amorphous InGaZnO$_4$ cooled from the melt at 270 K/ps, O atom (bonded to 2 Ga and 1 Zn; 2.87 Å from the defect) at an O vacancy holding one H (charge -1; as H on metal; the missing O was bonded to 2 In, 1 Ga and 1 Zn; nearest metals In at 1.9 Å, Ga at 1.9 Å, Zn at 2.0 Å, In at 2.7 Å and Ga at 3.6 Å) by LAK on r2SCAN geometries (remark: such values missed their lab check; a learned potential made the glass; it may ionize in a larger cell; metals trap two of the electrons, and in HSE06 such forms are almost never as stable as charge +1) → C_Q (e²qQ/h) of ¹⁷O 5.33 MHz
a-InGaZnO (In:Ga:Zn = 2:1:1), O atom (bonded to 2 In and 2 Zn; 3.06 Å from the defect) at an O vacancy (charge 0; the missing O was bonded to 1 In, 1 Ga and 1 Zn; nearest metals Ga at 1.5 Å, In at 1.7 Å, Zn at 2.0 Å, Ga at 3.1 Å and Zn at 3.5 Å) by r2SCAN (remark: such values missed their lab check; a learned potential made the glass) → C_Q (e²qQ/h) of ¹⁷O -1.67 MHz, asymmetry parameter of the nuclear quadrupole interaction 0.84
a-InGaZnO (In:Ga:Zn = 5:1:3), O atom (bonded to 2 In and 2 Zn at 2.06 to 2.14 Å), defect-free, quenched sample 4 by HSE06 on r2SCAN geometries (remark: such values missed their lab check; a learned potential made the glass) → C_Q (e²qQ/h) of ¹⁷O -1.97 MHz
amorphous Ga2O3, O atom (bonded to 3 Ga; 3.72 Å from the defect) at interstitial H (charge -1; as a hydroxyl; nearest metals Ga at 2.4 Å, Ga at 2.4 Å, Ga at 2.8 Å, Ga at 3.2 Å and Ga at 3.4 Å) by LAK on r2SCAN geometries (remark: such values missed their lab check; a learned potential made the glass; metals trap two of the electrons, and in HSE06 such forms are almost never as stable as charge +1; includes a lasting rearrangement of the glass; the sign means little, as η is near 1) → C_Q (e²qQ/h) of ¹⁷O 2.73 MHz
amorphous In-Zn oxide (In:Zn = 1:1), O atom (bonded to 1 In and 3 Zn; 3.02 Å from the defect) at interstitial H (charge -1; as a hydroxyl; nearest metals Zn at 2.5 Å, Zn at 2.5 Å, Zn at 2.6 Å, In at 2.6 Å and In at 2.6 Å) by HSE06 on r2SCAN geometries (remark: such values missed their lab check; a learned potential made the glass; metals trap two of the electrons, and in HSE06 such forms are almost never as stable as charge +1) → C_Q (e²qQ/h) of ¹⁷O -1.79 MHz
a-InGaZnO (In:Ga:Zn = 1:3:6), O atom (bonded to 4 Zn at 1.95 to 2.01 Å), defect-free, quenched sample 1 by LAK on r2SCAN geometries (remark: such values missed their lab check; a learned potential made the glass) → C_Q (e²qQ/h) of ¹⁷O 1.62 MHz
a-InGaZnO (In:Ga:Zn = 4:1:1), O atom (bonded to 1 In, 1 Ga and 2 Zn; 2.91 Å from the defect) at interstitial H (charge -1; as H on metal; nearest metals In at 1.8 Å, In at 1.9 Å, Zn at 3.1 Å, In at 3.3 Å and Ga at 3.3 Å) by r2SCAN (remark: such values missed their lab check; a learned potential made the glass; usually not the lowest form at this charge) → C_Q (e²qQ/h) of ¹⁷O 2.70 MHz, asymmetry parameter of the nuclear quadrupole interaction 0.76
a-InGaZnO (In:Ga:Zn = 1:1:2), O atom (bonded to 1 In, 1 Ga and 1 Zn; 3.69 Å from the defect) at an O vacancy holding two H (charge +2; as one H on metal and a hydroxyl; the missing O was bonded to 2 In and 2 Zn; nearest metals Zn at 1.8 Å, In at 2.1 Å, In at 2.4 Å, Zn at 3.0 Å and Ga at 3.4 Å) by LAK on r2SCAN geometries (remark: such values missed their lab check; a learned potential made the glass) → C_Q (e²qQ/h) of ¹⁷O 4.07 MHz
a-InGaZnO (In:Ga:Zn = 1:1:4), O atom (bonded to 4 Zn; to 1 In and 3 Zn without the defect; 3.36 Å from the defect) at interstitial H (charge -1; as a hydroxyl; nearest metals Zn at 2.5 Å, In at 2.5 Å, Zn at 2.6 Å, Zn at 2.6 Å and In at 2.7 Å) by HSE06 on r2SCAN geometries (remark: such values missed their lab check; a learned potential made the glass; it may ionize in a larger cell; metals trap two of the electrons, and in HSE06 such forms are almost never as stable as charge +1; includes a lasting rearrangement of the glass) → C_Q (e²qQ/h) of ¹⁷O 3.63 MHz
a-InGaZnO (In:Ga:Zn = 2:2:1), O atom (bonded to 1 In and 2 Ga; 2.51 Å from the defect) at interstitial H (charge -1; as H on metal; nearest metals In at 1.8 Å, Ga at 2.7 Å, In at 2.9 Å, Ga at 3.3 Å and Ga at 3.7 Å) by r2SCAN (remark: such values missed their lab check; a learned potential made the glass; usually not the lowest form at this charge; includes a lasting rearrangement of the glass) → C_Q (e²qQ/h) of ¹⁷O 5.12 MHz, asymmetry parameter of the nuclear quadrupole interaction 0.04
amorphous In-Ga oxide (In:Ga = 1:5), O atom (bonded to 3 Ga at 1.80 to 1.94 Å), defect-free, quenched sample 1 by r2SCAN with semicore states (remark: such values missed their lab check; a learned potential made the glass) → C_Q (e²qQ/h) of ¹⁷O 4.05 MHz
non-crystalline In-Ga oxide of metal composition In:Ga = 3:1, O atom (bonded to 3 In at 2.11 to 2.22 Å), defect-free, quenched sample 4 by HSE06 on r2SCAN geometries (remark: such values missed their lab check; a learned potential made the glass) → C_Q (e²qQ/h) of ¹⁷O 4.10 MHz
a-InGaZnO (In:Ga:Zn = 1:4:1), O atom (bonded to 1 In, 1 Ga and 1 Zn; 2.76 Å from the defect) at an O vacancy holding one H (charge +1; as H on metal; the missing O was bonded to 3 Ga; nearest metals Ga at 1.8 Å, Ga at 2.0 Å, Ga at 2.1 Å, Ga at 2.8 Å and Ga at 3.4 Å) by LAK on r2SCAN geometries (remark: such values missed their lab check; a learned potential made the glass) → C_Q (e²qQ/h) of ¹⁷O 3.52 MHz
a-InGaZnO (In:Ga:Zn = 2:1:2), O atom (bonded to 2 In and 1 Ga; 3.36 Å from the defect) at an O vacancy (charge 0; the missing O was bonded to 1 In, 1 Ga and 1 Zn; nearest metals Ga at 1.6 Å, Zn at 1.6 Å, In at 2.0 Å, In at 3.5 Å and Ga at 3.6 Å) by r2SCAN (remark: such values missed their lab check; a learned potential made the glass) → C_Q (e²qQ/h) of ¹⁷O 5.28 MHz, asymmetry parameter of the nuclear quadrupole interaction 0.43
amorphous In-Ga-Zn oxide (In:Ga:Zn = 1:3:2), O atom (bonded to 2 Ga and 1 Zn at 1.85 to 1.93 Å), defect-free, quenched sample 5 by r2SCAN with semicore states (remark: such values missed their lab check; a learned potential made the glass) → C_Q (e²qQ/h) of ¹⁷O 5.97 MHz
a-InGaZnO (In:Ga:Zn = 3:1:2), O atom (bonded to 1 In and 3 Zn; 3.95 Å from the defect) at an O vacancy (charge +2; the missing O was bonded to 2 In and 1 Ga; nearest metals In at 2.3 Å, In at 2.4 Å, Ga at 2.6 Å, Zn at 3.4 Å and Ga at 3.5 Å) by LAK on r2SCAN geometries (remark: such values missed their lab check; a learned potential made the glass; the sign means little, as η is near 1) → C_Q (e²qQ/h) of ¹⁷O 2.63 MHz
non-crystalline In-Zn oxide of metal composition In:Zn = 1:3, O atom (bonded to 2 In and 2 Zn; 3.99 Å from the defect) at interstitial H (charge +1; as a hydroxyl; nearest metals Zn at 2.3 Å, In at 2.5 Å, Zn at 2.7 Å, Zn at 2.7 Å and Zn at 2.8 Å) by LAK on r2SCAN geometries (remark: such values missed their lab check; a learned potential made the glass; includes a lasting rearrangement of the glass) → C_Q (e²qQ/h) of ¹⁷O 3.15 MHz
non-crystalline Ga-Zn oxide of metal composition Ga:Zn = 2:1, O atom (bonded to 2 Ga and 1 Zn at 1.84 to 2.02 Å), defect-free, quenched sample 1 by LAK on r2SCAN geometries (remark: such values missed their lab check; a learned potential made the glass) → C_Q (e²qQ/h) of ¹⁷O 4.82 MHz
amorphous-phase In$_2$O$_3$, O atom (bonded to 3 In; 2.74 Å from the defect) at interstitial H (charge -1; as H on metal; nearest metals In at 1.8 Å, In at 2.2 Å, In at 2.8 Å, In at 3.4 Å and In at 3.5 Å) by LAK on r2SCAN geometries (remark: such values missed their lab check; a learned potential made the glass; usually not the lowest form at this charge) → C_Q (e²qQ/h) of ¹⁷O 4.93 MHz
non-crystalline In-Zn oxide of metal composition In:Zn = 5:1, O atom (bonded to 1 In and 2 Zn; 3.39 Å from the defect) at an O vacancy (charge +2; the missing O was bonded to 1 In and 2 Zn; nearest metals In at 2.4 Å, Zn at 2.4 Å, Zn at 2.7 Å, In at 3.6 Å and In at 3.7 Å) by LAK on r2SCAN geometries (remark: such values missed their lab check; a learned potential made the glass) → C_Q (e²qQ/h) of ¹⁷O 2.79 MHz
a-InGaZnO (In:Ga:Zn = 4:2:3), O atom (bonded to 2 In and 1 Ga at 1.81 to 2.12 Å), defect-free, quenched sample 5 by r2SCAN (remark: such values missed their lab check; a learned potential made the glass) → C_Q (e²qQ/h) of ¹⁷O 4.70 MHz, asymmetry parameter of the nuclear quadrupole interaction 0.16
amorphous In-Ga-Zn oxide (In:Ga:Zn = 3:1:1), O atom (bonded to 3 In and 1 Ga; to 2 In and 1 Ga without the defect; 3.95 Å from the defect) at an O vacancy holding one H (charge -1; as H on metal; the missing O was bonded to 2 In and 2 Zn; nearest metals Zn at 2.0 Å, In at 2.3 Å, In at 2.4 Å, Ga at 2.5 Å and Zn at 2.6 Å) by HSE06 on r2SCAN geometries (remark: such values missed their lab check; a learned potential made the glass; it may ionize in a larger cell; metals trap two of the electrons, and in HSE06 such forms are almost never as stable as charge +1; the sign means little, as η is near 1) → C_Q (e²qQ/h) of ¹⁷O 3.69 MHz
non-crystalline Ga-Zn oxide of metal composition Ga:Zn = 5:1, O atom (bonded to 3 Ga; 3.52 Å from the defect) at interstitial H (charge -1; as a hydroxyl; nearest metals Ga at 2.3 Å, Zn at 2.8 Å, Ga at 3.0 Å, Ga at 3.1 Å and Ga at 3.1 Å) by HSE06 on r2SCAN geometries (remark: such values missed their lab check; a learned potential made the glass; metals trap two of the electrons, and in HSE06 such forms are almost never as stable as charge +1) → C_Q (e²qQ/h) of ¹⁷O 6.34 MHz
amorphous In-Zn oxide (In:Zn = 1:2), O atom (bonded to 1 In and 3 Zn; 2.91 Å from the defect) at an O vacancy holding one H (charge +1; as H on metal; the missing O was bonded to 4 In; nearest metals In at 1.9 Å, In at 2.2 Å, In at 2.5 Å, Zn at 2.9 Å and In at 2.9 Å) by r2SCAN (remark: such values missed their lab check; a learned potential made the glass) → C_Q (e²qQ/h) of ¹⁷O -2.21 MHz, asymmetry parameter of the nuclear quadrupole interaction 0.65